DFT results

the elementary step CH₃C(CH)C(CH)CH₃* → CH₃C(C)C(CH)CH₃* + H* at the Al/Ru-terminated (110) surface of RuAl was studied in harmonic transition-state theory on RPBE//rev-vdW-DF2, where its log10 of the forward rate constant in s⁻¹ (200 °C) equals 12.6, its log10 of the forward rate constant in s⁻¹ (300 °C) equals 12.7, its log10 of the forward rate constant in s⁻¹ (400 °C) equals 12.8 and its log10 of the backward rate constant in s⁻¹ (300 °C, per site at unit coverages) equals 8.2. acetylacetone (enol) adsorbed on GaN(0001), with three Cl for every four top Ga atoms (coverage 0.95 per nm², intact) was studied in HSE06-D3//r²SCAN+rVV10 (remark: not checked against measurements; the slab has an unscreened polarization field), where its adsorption energy (negative if bound) equals -0.52 eV. Within HSE06//r²SCAN+rVV10, the removal of one surface atom as AlBr3(g) on AlN(10-10) with one NH₂ on each top Al and one H on each top N, after 6.5 NH₂ per nm² are replaced by Br (surface area of 0.93 nm² per cell) (remark: not checked against measurements; an upper bound) is found to have a removal energy (at the easiest site found, with any ligands taken from the surface) of 3.68 eV. A Cl atom (bonded to Hf, and to Zn of the surface; one of 4 alike) of intact adsorbed HfCl4 on adsorbate-free wurtzite-type ZnO(10-10) (adsorption density 0.75 nm⁻²) was studied in r²SCAN ΔSCF on r²SCAN+rVV10 geometries (remark: its lab check passed, but had no case like this), where its core-level Cl 2p3/2 binding energy (from the vacuum level of the adsorbate-free surface, calibrated to one measured line) equals 204.33 eV.